Computed values

Formula & System & Method & Remark & Core-level Al 2p binding-energy shift (relative to the perfect crystal) [eV] \\
\hline
corundum (Al2O3) & Be_Al, charge -1, atom: Al with 6 O at 1.87 to 1.95 Å, 3.1 Å from the defect & HSE06 ΔSCF on r2SCAN geometries & such values missed their lab check, which had only other elements & -0.97 \\